Q: What does LC-ωPBE-D3(BJ)/SMD//B3LYP-D4 with no outer waters and a literature proton hydration energy give for the aqueous half-reaction [Cu(C6H8N3O2)(H2O)4]⁺ + e⁻ → [Cu(C6H8N3O2)(H2O)] + 3 H2O (ligand, in any protonation state: L-histidinate) (remark: the same calculation in ωB97M-V/SMD missed its lab check; the method's mean absolute error on like measurements is 0.44 V)?
A: The standard reduction potential vs SHE is 0.37 V.